Simulation summary

Task: estimate the optB86b-vdW on r²SCAN geometries result for Nb migration by the interstitial mechanism in MoSi2 [I4/mmm] (remark: not checked against measurements).
Answer: barrier to migration parallel to the (001) plane 1.59 eV, upper bound on the migration barrier for three-dimensional diffusion 3.26 eV, energy of the true interstitial relative to the lowest-energy configuration, in which it occupies a host site 0.41 eV and interstitial migration energy E$_{m}$ along a path that never takes a substitutional site 1.18 eV

Task: estimate the optB86b-vdW on r²SCAN geometries result for vacancy-mediated migration of potassium in W [Pm$\bar{3}$n, no. 223] (on W's site, paired with a vacancy of W) (remark: not checked against measurements).
Answer: energy barrier for migration parallel to [010] 4.62 eV, upper bound on the migration barrier for three-dimensional diffusion 5.08 eV, E$_{saddle}$,max (solute hops) − E$_{min}$ (solute–vacancy pair) 4.62 eV and solute–vacancy binding enthalpy at 0 K (positive when the pair is bound) 3.03 eV

Q: What does r2SCAN meta-GGA give for Li$_{\mathrm{i}}$ diffusion in Ti [P6$_{3}$/mmc, no. 194] (remark: not checked against measurements; a lower path may be missing; activation energies built on it missed their lab check)?
A: The energy barrier for migration parallel to [001] is 0.20 eV and the upper bound on the migration barrier for three-dimensional diffusion is 0.41 eV.

Task: estimate the RPBE result for diffusion of the pair of substitutional Cl and a vacancy on N sites along the (11-21) twin boundary in WC-type TaN (remark: not checked against measurements).
Answer: migration activation energy E$_{a}$,m parallel to [1$\bar{1}$00] 3.60 eV and migration activation energy E$_{a}$,m parallel to [11$\bar{2}$$\bar{6}$] 5.00 eV